{"compound": "LaInGeSe4", "space_group": "P21", "method": "r2SCAN+rVV10", "calculated E_gap [eV]": 1.17}
{"compound": "CaMn7O12", "space_group": "Im-3", "method": "HSE06", "calculated E_gap [eV]": 0.00}
{"compound": "CuO", "space_group": "I4/m", "method": "HSE06", "calculated E_gap [eV]": 2.76}
{"compound": "KMgInBr6", "space_group": "P-31c", "method": "HSE06", "calculated E_gap [eV]": 4.11}
{"compound": "SmNiSb", "space_group": "F-43m", "method": "HSE06", "remark": "4f levels left out", "calculated E_gap [eV]": 0.51}
{"compound": "LaU2O6", "space_group": "P21", "method": "HSE06", "calculated E_gap [eV]": 1.76}
{"compound": "CaCd2Br6", "space_group": "C2/m", "method": "HSE06", "calculated E_gap [eV]": 4.18}
{"compound": "LaMgIn2", "space_group": "Fm-3m", "method": "r2SCAN", "calculated E_gap [eV]": 0.00}
{"compound": "PaCmO4", "space_group": "R-3m", "method": "HSE06", "calculated E_gap [eV]": 3.96}
{"compound": "Ba5AlMo2O11", "space_group": "Pnma", "method": "r2SCAN+U", "calculated E_gap [eV]": 1.36}
{"compound": "Na6NiBr6Cl2", "space_group": "Fm-3m", "method": "r2SCAN+U+rVV10", "calculated E_gap [eV]": 2.91}
{"compound": "Si2C3H6Cl4", "space_group": "P-1", "method": "HSE06", "calculated E_gap [eV]": 6.58}
{"compound": "RbTb2CuS4", "space_group": "Cmcm", "method": "HSE06", "remark": "4f levels left out", "calculated E_gap [eV]": 1.92}
{"compound": "V2Mn4Ga3", "space_group": "P-3m1", "method": "r2SCAN", "calculated E_gap [eV]": 0.00}
{"compound": "TlTaI6", "space_group": "C2/c", "method": "r2SCAN+rVV10", "calculated E_gap [eV]": 1.07}
{"compound": "PrHI2", "space_group": "R3m", "method": "r2SCAN+rVV10", "remark": "4f levels left out", "calculated E_gap [eV]": 3.20}
{"compound": "Na2PbPuCl8", "space_group": "P2/m", "method": "HSE06", "calculated E_gap [eV]": 1.17}
{"compound": "K2CaHfSe4", "space_group": "P2/m", "method": "HSE06", "calculated E_gap [eV]": 1.70}
{"compound": "Li2FeGaO4", "space_group": "P2/m", "method": "HSE06", "calculated E_gap [eV]": 3.09}
{"compound": "CoRuGaSi", "space_group": "F-43m", "method": "HSE06", "calculated E_gap [eV]": 0.00}
{"compound": "FeCoPd2", "space_group": "Cm", "method": "r2SCAN", "calculated E_gap [eV]": 0.00}
{"compound": "PtAuF6", "space_group": "P-1", "method": "HSE06", "calculated E_gap [eV]": 2.39}
{"compound": "NaTl3Pa2Te6", "space_group": "C2/m", "method": "r2SCAN+rVV10", "calculated E_gap [eV]": 0.61}
{"compound": "TlSn2VF8", "space_group": "P-1", "method": "HSE06", "calculated E_gap [eV]": 3.20}
{"compound": "Fe5Ga3Si2", "space_group": "Cmcm", "method": "HSE06", "calculated E_gap [eV]": 0.00}
{"compound": "Nb2FeGe2", "space_group": "C2/m", "method": "r2SCAN", "calculated E_gap [eV]": 0.00}
{"compound": "CsTlPbBi2", "space_group": "I-4m2", "method": "HSE06", "calculated E_gap [eV]": 0.00}
{"compound": "C14H16O", "space_group": "P-1", "method": "HSE06", "calculated E_gap [eV]": 4.36}
{"compound": "Y3TaN4", "space_group": "Cmmm", "method": "HSE06", "calculated E_gap [eV]": 0.00}
{"compound": "YZr2Co2", "space_group": "I4/mmm", "method": "r2SCAN", "calculated E_gap [eV]": 0.00}
{"compound": "C19H17N", "space_group": "P21", "method": "HSE06", "calculated E_gap [eV]": 3.65}
{"compound": "Sr2Ag7Al12", "space_group": "P-6", "method": "r2SCAN", "calculated E_gap [eV]": 0.00}